Calculated properties

We ran DD-RSH-CAM on a molybdenum-for-antimony substitution (MoSb) in rhombohedral Sb2Te3 [R-3m] and found that its closest molybdenum–tellurium distance, charge state 0 is 2.82 Å and its molybdenum displacement from the lattice site in the 0 charge state is 0.26 Å.